First-principles data

1. GaN, calcium-for-gallium substitution adjacent to a germanium-for-gallium substitution, spin-1/2 center with charge +1 and roughly C1 symmetry: PBEsol on HSE06 geometries total calcium spin population 0.03 electrons, total gallium spin population 0.00 electrons, total germanium spin population 0.00 electrons, total nitrogen spin population 0.97 electrons